Calculated properties

Task: estimate the r²SCAN result for MnZn3 (I4/mmm).
Answer: formation enthalpy -0.1 eV per atom

Q: What does r²SCAN give for tetragonal GeMn3 (I4/mmm)?
A: The formation enthalpy is -0.2 eV per atom.